ZnTe [P6222] by r2SCAN+rVV10 → density 6.29 g/cm³, energy above competing phases 141 meV/atom, cohesive energy 2.49 eV/atom; vs lab value: ZnTe (F-43m): density 5.636 g/cm³ (300 K), cohesive energy 109 kcal/mol
Gd2Os [P21/m] by r2SCAN+rVV10 → density 11.67 g/cm³, energy above competing phases 58 meV/atom, cohesive energy 5.84 eV/atom, states at Fermi level 0.62 per eV per atom
Zr2Zn3Ga3 [Pmmm] by r²SCAN → density 7.43 g/cm³, energy above competing phases -16 meV/atom, cohesive energy 3.55 eV/atom, states at Fermi level 0.23 per eV per atom
TlLu7Y8O16(O2)8 [Cm] by r²SCAN → density 7.30 g/cm³, energy above competing phases 26 meV/atom, cohesive energy 6.30 eV/atom
GdTl3 [Pm-3m] by r²SCAN → density 11.94 g/cm³, energy above competing phases -20 meV/atom, cohesive energy 2.87 eV/atom, states at Fermi level 0.52 per eV per atom
SrPdTl2 [Cmcm] by r²SCAN → density 9.68 g/cm³, energy above competing phases -27 meV/atom, cohesive energy 3.00 eV/atom, states at Fermi level 0.53 per eV per atom
AgMg2InSe4 [Cm] by r²SCAN → density 4.49 g/cm³, energy above competing phases 26 meV/atom, cohesive energy 3.33 eV/atom
Y7Pd8AuBi8 [F-43m] by r²SCAN → density 9.33 g/cm³, energy above competing phases 66 meV/atom, cohesive energy 4.35 eV/atom, states at Fermi level 0.28 per eV per atom
Ti3NiSi3 [C2/m] by r²SCAN → density 4.81 g/cm³, energy above competing phases 28 meV/atom, cohesive energy 5.47 eV/atom, states at Fermi level 0.58 per eV per atom
V3O5 [P-1] by r2SCAN+U → density 4.69 g/cm³, energy above competing phases -10 meV/atom; vs lab value: V3O5 (P2/c): density 4.73 g/cm³
Sr4SiAs4 [P-43n] by r2SCAN+rVV10 → density 4.39 g/cm³, energy above competing phases -51 meV/atom, cohesive energy 4.00 eV/atom
Ca24Co5TiO36 [P-3] by r2SCAN+U → density 3.89 g/cm³, energy above competing phases 29 meV/atom